Calculated properties

an isolated pair of neutral Sr and In atoms, lowest electronic state found, relative to the separate atoms
functional: scalar-relativistic Hartree-Fock
remark: not checked against measurements
interaction energy (1.3 Å apart): 71.70 eV
interaction energy (1.4 Å apart): 50.67 eV
interaction energy (1.5 Å apart): 36.18 eV
interaction energy (1.6 Å apart): 26.08 eV
interaction energy (1.8 Å apart): 13.91 eV
interaction energy (2 Å apart): 7.574 eV